First-principles data

compound & symmetry & case & functional & remark & result \\
\hline
IrSbS(100) surface & No. 31 & 9.6-Å-thick slab & LAK & doubtful: it includes the strain energy of another functional's geometry & surface energy γ 1.4 J/m^2 \\
hexagonal InGaO3 & P63/mmc & (10-10) surface, 8.6 Å film & HSE06@PBE & - & electron affinity (EA) 4.7 eV \\